Simulation summary

[r²SCAN+SOC] SrAl2GeO6 [C2/c]: valence-band spin splitting Δ_v = 0.00 meV, linear spin-splitting coefficient for holes = 0.00 eV Å, conduction-electron spin splitting = 0.00 meV, CB spin-splitting coefficient α = 0.00 eV Å
[r²SCAN+SOC] rhombohedral Li3Mg5PbBi3 [R3m]: valence-band spin splitting Δ_v = 0.00 meV, conduction-electron spin splitting = 0.00 meV
[r²SCAN+SOC] PbY2CdO6 [R3]: valence-band spin splitting Δ_v = 18 meV, linear spin-splitting coefficient for holes = 0.23 eV Å, conduction-electron spin splitting = 0.00 meV
[r²SCAN+SOC] orthorhombic SrAu2SiSe4 [I222]: valence-band spin splitting Δ_v = 22 meV, linear spin-splitting coefficient for holes = 0.29 eV Å, conduction-electron spin splitting = 0.00 meV, CB spin-splitting coefficient α = 0.20 eV Å
[r²SCAN+SOC] monoclinic InAlSnF6 [Cm]: valence-band spin splitting Δ_v = 6 meV, conduction-electron spin splitting = 14 meV, CB spin-splitting coefficient α = 0.22 eV Å
[r²SCAN+SOC] tetragonal CsRb2I2Br [I4/mmm]: valence-band spin splitting Δ_v = 0.00 meV, linear spin-splitting coefficient for holes = 0.00 eV Å, conduction-electron spin splitting = 0.00 meV, CB spin-splitting coefficient α = 0.00 eV Å
[r²SCAN+SOC] orthorhombic Cd3(BO3)2 [Pnnm]: valence-band spin splitting Δ_v = 0.00 meV, linear spin-splitting coefficient for holes = 0.00 eV Å, conduction-electron spin splitting = 0.00 meV, CB spin-splitting coefficient α = 0.00 eV Å
[r²SCAN+SOC] orthorhombic TeSe [Fddd]: valence-band spin splitting Δ_v = 0.00 meV, linear spin-splitting coefficient for holes = 0.00 eV Å, conduction-electron spin splitting = 0.00 meV, CB spin-splitting coefficient α = 0.00 eV Å
[r²SCAN+SOC] trigonal NaCaLaF6 [P3]: valence-band spin splitting Δ_v = 0.00 meV, conduction-electron spin splitting = 3 meV
[r²SCAN+SOC] rhombohedral Ba3Ga(BO3)3 [R-3]: valence-band spin splitting Δ_v = 0.00 meV, linear spin-splitting coefficient for holes = 0.00 eV Å, conduction-electron spin splitting = 0.00 meV, CB spin-splitting coefficient α = 0.00 eV Å
[r²SCAN+SOC] trigonal KMgScCl6 [P-31c]: valence-band spin splitting Δ_v = 0.00 meV, linear spin-splitting coefficient for holes = 0.00 eV Å, conduction-electron spin splitting = 0.00 meV, CB spin-splitting coefficient α = 0.00 eV Å
[r²SCAN+SOC] tetragonal Cs2PbBr2Cl4 [I4/mmm]: valence-band spin splitting Δ_v = 0.00 meV, linear spin-splitting coefficient for holes = 0.00 eV Å, conduction-electron spin splitting = 0.00 meV, CB spin-splitting coefficient α = 0.00 eV Å
[r²SCAN+SOC] monoclinic CsAc(HF2)2F2 [C2/c]: valence-band spin splitting Δ_v = 0.00 meV, linear spin-splitting coefficient for holes = 0.00 eV Å, conduction-electron spin splitting = 0.00 meV, CB spin-splitting coefficient α = 0.00 eV Å
[r²SCAN+SOC] triclinic C17H14O [P-1]: valence-band spin splitting Δ_v = 0.00 meV, linear spin-splitting coefficient for holes = 0.00 eV Å, conduction-electron spin splitting = 0.00 meV, CB spin-splitting coefficient α = 0.00 eV Å
[r²SCAN+SOC] rhombohedral Li3TeSe3Cl [R3m]: valence-band spin splitting Δ_v = 0.00 meV, linear spin-splitting coefficient for holes = 0.08 eV Å, conduction-electron spin splitting = 9 meV
[r²SCAN+SOC] orthorhombic YMgO(BO3) [Pnma]: valence-band spin splitting Δ_v = 0.00 meV, linear spin-splitting coefficient for holes = 0.00 eV Å, conduction-electron spin splitting = 0.00 meV, CB spin-splitting coefficient α = 0.00 eV Å
[r²SCAN+SOC] rhombohedral Bi3O4F [R-3m]: valence-band spin splitting Δ_v = 0.00 meV, linear spin-splitting coefficient for holes = 0.00 eV Å, conduction-electron spin splitting = 0.00 meV, CB spin-splitting coefficient α = 0.00 eV Å
[r²SCAN+SOC] YPTeS3 [P-1]: valence-band spin splitting Δ_v = 0.00 meV, linear spin-splitting coefficient for holes = 0.00 eV Å, conduction-electron spin splitting = 0.00 meV, CB spin-splitting coefficient α = 0.00 eV Å
[r²SCAN+SOC] cubic VRhSn [F-43m]: valence-band spin splitting Δ_v = 130 meV, conduction-electron spin splitting = 0.00 meV
[r²SCAN+SOC] orthorhombic SrCaTi2O6 [Pmc21]: valence-band spin splitting Δ_v = 0.00 meV, conduction-electron spin splitting = 0.00 meV
[r²SCAN+SOC] cubic Fr2NaTlF6 [Fm-3m]: valence-band spin splitting Δ_v = 0.00 meV, linear spin-splitting coefficient for holes = 0.00 eV Å, conduction-electron spin splitting = 0.00 meV, CB spin-splitting coefficient α = 0.00 eV Å
[r²SCAN+SOC] orthorhombic K6Po2Se [Immm]: valence-band spin splitting Δ_v = 0.00 meV, linear spin-splitting coefficient for holes = 0.00 eV Å, conduction-electron spin splitting = 0.00 meV, CB spin-splitting coefficient α = 0.00 eV Å
[r²SCAN+SOC] Cs2PdBr4Cl2 [I4/mmm]: valence-band spin splitting Δ_v = 0.00 meV, linear spin-splitting coefficient for holes = 0.00 eV Å, conduction-electron spin splitting = 0.00 meV, CB spin-splitting coefficient α = 0.00 eV Å
[r²SCAN+SOC] rhombohedral Mg2ZnMoO6 [R3]: valence-band spin splitting Δ_v = 7 meV, conduction-electron spin splitting = 0.00 meV, CB spin-splitting coefficient α = 0.08 eV Å